First-principles data

* MgSnO2 (space group #25), Pmm2 ordering, 67% unlike pairs: r2SCAN0 (remark: doubtful: it includes the strain energy of another functional's geometry) energy relative to the ordered Imma structure 15.94 meV per atom